formula & space group & functional & result \\
\hline
rubidium mercury bismuth fluoride (RbHgBiF$_6$) & P312 & PBEsol & calculated band gap 3.39 eV \\
TaAuAl & P63/mmc & HSE06 & calculated band gap 0.00 eV \\
Au-Ni-Sn compound AuNiSn & P4/nmm & r2SCAN & density of states N(E) averaged over approximately E$_F$ ± 0.2 eV 0.582 states/eV per atom; orientationally averaged unscreened plasma frequency 6.005 eV; intraband plasma frequency ω$_p$ (E ∥ ab) 5.906 eV; Drude plasma frequency for light polarized along c 6.199 eV; mean ρ$_0$ × λ over crystal directions 9.425 10⁻¹⁶ Ω m²; basal-plane resistivity scaling figure of merit (ρ$_{0λ}$) 9.358 10⁻¹⁶ Ω m² \\
tantalum nickel arsenide (TaNiAs) & P6$_3$/mmc & PBEsol+DMFT & largest local d moment surviving at long times in the paramagnet 0.036 μ_B; largest instantaneous d-electron local moment 0.957 μ_B; quasiparticle mass enhancement factor m*/m$_b$ 1.047 \\